| Crystal | Space group | System | Method | Remark | Result |
|---|---|---|---|---|---|
| Sr2Ca3Zn2 | C2/m | - | r2SCAN meta-GGA | - | main component Vzz of the EFG tensor at Sr 2.77 ×10²¹ V/m²; EFG asymmetry parameter η at the Sr site 0.64; Sr NQCC (absolute value) 20.4 MHz; highest zero-field quadrupole resonance frequency of the Sr nuclei 3.29 MHz; main component Vzz of the EFG tensor at Zn -1.96 ×10²¹ V/m²; EFG asymmetry parameter η at the Zn site 0.34 |
| Cs3ZnH5 | I4/mcm | Mn on Zn's site, in equilibrium with the phases into which the crystal would decompose | r2SCAN with HSE06 band edges | - | formation energy in the +2 charge state with the Fermi level at the valence band maximum 0.81 eV; formation energy in the +1 charge state with the Fermi level at the valence band maximum 0.04 eV; formation energy in the 0 charge state with the Fermi level at the valence band maximum 0.34 eV |
| Ba3LaIr2O9 | C2/c | 193Ir Mössbauer spectrum | r2SCAN meta-GGA | - | QS(Ir) 4.82 mm/s; main component Vzz of the EFG tensor at Ir 31.2 ×10²¹ V/m²; EFG asymmetry parameter η at the Ir site 0.12 |
| KCr4VSe8 | P-1 | - | r2SCAN meta-GGA | - | magnetisation μ0M 0.53 T |
| BaPtAl4 | Pmma | - | r2SCAN meta-GGA | - | main component Vzz of the EFG tensor at Pt -13.0 ×10²¹ V/m²; EFG asymmetry parameter η at the Pt site 0.76 |
| V2WO8 | Cm | Si_V defect, Wyck. 2a, frac. coords. 0.38 0 0.21, most defect-favoring growth limit | r2SCAN with HSE06 band edges | - | formation energy in the +3 charge state with the Fermi level at the valence band maximum -0.50 eV; formation energy in the +2 charge state with the Fermi level at the valence band maximum -0.26 eV; formation energy in the 0 charge state with the Fermi level at the valence band maximum 2.92 eV; formation energy in the -1 charge state with the Fermi level at the valence band maximum 4.54 eV |
| TeS | P1 | - | r2SCAN with spin–orbit coupling | The undoped crystal's own electrons and holes change the coefficient by 10 μV/K or more up to 10¹⁸ per cm³ at 900 K, and the second set's often at heavier doping and lower temperature too. Those values hang on the gap, and on giving electrons and holes the same relaxation time. r2SCAN usually makes a gap too narrow. HSE06 gives these bands a gap of 1.33 eV | zero-doping Seebeck coefficient at 900 K in the third most conductive principal direction -47 μV K⁻¹ |
| CaMn5O7 | P21/m | - | HSE06 hybrid DFT | - | highest Mn on-site moment magnitude within atom-centered spheres 4.17 μB |
| tetragonal HgI2(001)/SiO2(001) (I-42d) heterojunction | - | - | r2SCAN+rVV10 with HSE06 band edges | - | VBM of HgI2 relative to SiO2 3.59 eV; CBM of HgI2 relative to SiO2 -2.47 eV |
| CuAg9Au2 | P-1 | 197Au Mössbauer spectrum | r2SCAN meta-GGA | - | QS(Au) 0.24 mm/s |
| MoNiIr | Imm2 | - | r2SCAN meta-GGA | - | main component Vzz of the EFG tensor at Mo 1.29 ×10²¹ V/m²; EFG asymmetry parameter η at the Mo site 0.08; Mo NQCC (absolute value) 0.688 MHz; highest zero-field quadrupole resonance frequency of the Mo nuclei 0.206 MHz |
| Zn0.5625Cd0.4375S/GaP0.5625Sb0.4375 on GaAs(110) | - | - | HSE06 with spin–orbit coupling | this method failed a lab check: barrier for electrons | CBM of GaP0.5625Sb0.4375 relative to Zn0.5625Cd0.4375S 0.538 eV |
| Cs4RuO5 | C2 | - | r2SCAN meta-GGA | - | energy separation to the next valence band of the same spin 0.02 eV |
| LaIrI | P-3m1 | - | r2SCAN+rVV10 | - | Ir NQCC (absolute value) 299 MHz; highest zero-field quadrupole resonance frequency of the Ir nuclei 150 MHz |
| Ca2Ir3PtSi4 | P-4m2 | - | r2SCAN meta-GGA | - | main component Vzz of the EFG tensor at Pt 9.57 ×10²¹ V/m²; EFG asymmetry parameter η at the Pt site 0.00 |
| YScIr2 | P4/mmm | 193Ir Mössbauer spectrum | r2SCAN meta-GGA | - | QS(Ir) 1.14 mm/s; main component Vzz of the EFG tensor at Ir 7.38 ×10²¹ V/m²; EFG asymmetry parameter η at the Ir site 0.00 |